Calculated properties

Compound; Symmetry; System; Method; Remark; Volume per atom [Å^3/atom]
TiW2NiSi4; #6; -1.2% uniaxial deformation along [010]; r2SCAN meta-GGA; -; 13.6
MgGa2Te4; I422; at 4 GPa; DFT (PBEsol); -; 25.9
Ba3Ga2Ge2; Immm; -2.4% biaxial strain in the (001) plane; DFT (PBEsol); -; 29.4
BeP2 (beryllium diphosphide); #14; -; HSE06 hybrid DFT; -; 16.1
Ag5Al6; #71; -; MACE-MPA-0 (machine-learned potential); doubtful: it relaxed to a cell whose proportions differ from the given one's by over 8%; 17.4
HfNiSi2; #63; -; HSE06 hybrid DFT; -; 14.2
B6N5Sb; #8; -; DFT (PBEsol); -; 8.9
BaPbRhGe2; I4mm; -; SevenNet-l3i5 (machine-learned potential); -; 24.7